First-principles data

The reaction SiH3* + H* → SiH2* + H2(g) (elimination from an adsorbed fragment; the group's H leaves with the other site's H, and its Si atom bonds to that site) at neighbouring atoms of two dimers in one row (Si-SiH3 and Si-H) on otherwise hydrogen-terminated Si(001) 2x1 surface (lateral cell area of 2.36 nm²) was studied in transition-state theory on RPBE//r2SCAN+rVV10 (remark: not checked against measurements), where its log10(k/s⁻¹) at 400 °C equals -9.4, its log10(k/s⁻¹) at 600 °C equals -4.3, its log10(k/s⁻¹) at 800 °C equals -1.1 and its log10(k/s⁻¹) at 1000 °C equals 1.1.
The reaction O-GaMe2* + O3 → O-GaMe(CH2-OOOH)* (oxidant's insertion; following O-H* + GaMe3 → O-GaMe2* + CH4; the grafted Ga is bonded to one O and one OH of the surface) on hydroxylated (101) surface of α-cristobalite SiO2, 4.9 OH nm⁻², all single silanols (lateral cell area of 1.63 nm²) was studied in transition-state theory on ωB97M-V//r2SCAN+rVV10 (remark: not checked against measurements; an electron probably moves on adsorption; one determinant describes ozone poorly; the surface has already gained unpaired spins), where its log10 of the rate coefficient in s⁻¹ for crossing the barrier out of the adsorbed state at 100 °C equals 2.1, its log10 of the rate coefficient in s⁻¹ for crossing the barrier out of the adsorbed state at 200 °C equals 4.1, its log10 of the rate coefficient in s⁻¹ for crossing the barrier out of the adsorbed state at 300 °C equals 5.5 and its log10 of the rate coefficient in s⁻¹ for crossing the barrier out of the adsorbed state at 400 °C equals 6.5.
Within transition-state theory on HSE06-D3(BJ)//r2SCAN+rVV10, the reaction Ge2H6(g) + H* → GeH3* + GeH4(g) (exchange with a surface group; the molecule's Ge atom gives one of its own H atoms to the leaving group, and takes the surface's) at a surface Ge atom next to Si on H-covered Si(001)-2×1 (2.36 nm² cell) (remark: not checked against measurements) is found to have a log10 of the rate coefficient in s⁻¹ for crossing the barrier out of the adsorbed state at 800 °C of 6.1 and a log10 of the rate coefficient in s⁻¹ for crossing the barrier out of the adsorbed state at 1000 °C of 7.4.